Calculated properties

Within RPBE//r²SCAN+rVV10, the etch step *RuOCl2 + *Cl → RuOCl3(g) (the Ru is an adatom, and takes Cl from the terrace) on Ru(0001) with 6.0 Cl per nm² on its terrace (1.01 nm² cell) (remark: not checked against measurements) is found to have a reaction energy (to the adsorbed products, before desorption) of 0.13 eV and a reaction energy (to the adsorbed product in its lowest form found) of -0.05 eV.
Within optB88-vdW//r²SCAN+rVV10, the reaction InMe3 → InMe2* + Me* (InMe3 = trimethylindium) at a full inhibitor layer of (dimethylamino)trimethylsilane (bound by SiMe3(NMe2) → SiC5H14N* + ½ H2; 2.0 per nm²), less one molecule per cell, on bare Mo(110) (1.54 nm² cell) (remark: not checked against measurements; other bonds change too) is found to have a reaction energy (from the separated reactants to the adsorbed products) of -3.63 eV.
Within rev-vdW-DF2//r²SCAN+rVV10, the reaction O-H* + Ru(tmm)(CO)3 → O-Ru(CO)3(tmm·H)* (Ru(tmm)(CO)3 = tricarbonyl(trimethylenemethane)ruthenium) at a full inhibitor layer of butanoic acid (bound by nPrCOOH + OH* → C4H7O2* + H2O; 3.4 per nm²) on a-SiO2 (4.1 OH/nm²) (lateral cell area: 1.45 nm²) (remark: not checked against measurements; one patch of a glass that a learned potential made; the slab has a lower form) is found to have a reaction energy (from the separated reactants to the adsorbed products) of 0.97 eV.
CH2CH* + O* → CH2C* + OH* on Ir(111) was studied in r²SCAN+rVV10//rev-vdW-DF2 (remark: not checked against measurements), where its reaction energy (each species adsorbed separately) equals -0.31 eV.